F_O in a-InGaZnO4, O site with initial bond lengths O–Ga 1.86 and 1.90 Å, O–Zn 2.06 Å, O–In 2.29 Å, Fermi level at the CBM, chemical potentials from ½F2 and ½O2 by HSE06 (relaxed in HSE06) (remark: a learned potential made the glass; not checked against measurements; one site in one model; the ion has left its site, so it's more like an interstitial near a neutral vacancy) → E_form, charge state -1 0.84 eV
SiH3SiH2 on Mo(110) by optB88-vdW//rev-vdW-DF2 (remark: the same calculation in rev-vdW-DF2 missed its lab check) → energy of formation from SiH4(g) and H2(g) -2.10 eV
F on O's site in amorphous In2O3, at an O site originally bonded to In at 2.13 Å, In at 2.14 Å, In at 2.31 Å, In at 2.34 Å, Fermi level at the conduction band minimum, against ½F2 and ½O2 by r2SCAN (remark: a learned potential made the glass; not checked against measurements; one site in one model; the ion has left its site, so it's more like an interstitial near a neutral vacancy; in a larger cell the conduction band may take its electrons) → E_form, charge state -1 -0.04 eV
CCHCHCHCCHCH2CO adsorbed on Rh(111) by rev-vdW-DF2 (remark: this method missed its lab check) → formation energy taking CH4(g), H2O(g) and H2(g) as reference states 7.32 eV
atomic Ru adsorbed on Ru(0001) precovered with 7.9 SiF per nm², A = 1.02 nm² by RPBE//rev-vdW-DF2 (remark: the same calculation in rev-vdW-DF2 missed its lab check on clean surfaces; the layer has a lower arrangement that the search missed; the search may have missed a lower arrangement of the layer) → formation energy referenced to solid Ru 0.61 eV, ΔE_ads relative to the clean surface (positive = weaker adsorption) -0.63 eV
atomic Ir adsorbed on Ir(111) precovered with 5.8 CO per nm², A = 1.03 nm² by RPBE//rev-vdW-DF2 (remark: the same calculation in rev-vdW-DF2 missed its lab check on clean surfaces) → formation energy referenced to solid Ir 2.01 eV, ΔE_ads relative to the clean surface (positive = weaker adsorption) 0.30 eV
Co(CH3CH(CH3)NCHCNCH(CH3)CH3)(iPr-dad) adsorbed on Si-terminated CoSi2(111), iPr-dad: 1,4-diisopropyl-1,4-diazabutadiene by rev-vdW-DF2 (remark: this method missed its lab check; close to its periodic image, so may depend on the cell's size) → ΔE_form (ref. Co(s), CH4(g), NH3(g), H2(g)) 12.24 eV
Al(C2H5)2 adsorbed on Al/Rh-terminated RhAl(110) by optB88-vdW//rev-vdW-DF2 (remark: the same calculation in rev-vdW-DF2 missed its lab check) → formation energy referenced to solid Al and gas-phase CH4 and H2 1.16 eV
CH2C(N)NH2(ads) on NiSi(111) with Ni/Si termination by rev-vdW-DF2 (remark: this method missed its lab check) → formation energy taking CH4(g), NH3(g) and H2(g) as reference states 1.21 eV